DFT results

Crystal  Case  Method  Remark  Bulk-to-segregation-site energy difference for the solute, substitutional in bulk NiSi as reference (negative = exothermic segregation) [eV]
Cl_Ni substitutional defect at the (110) twin boundary in MnP-type NiSi  segregation site: most compressed Ni, boundary area per solute atom = 0.68 nm²  DFT-r2SCAN  not checked against measurements  -0.03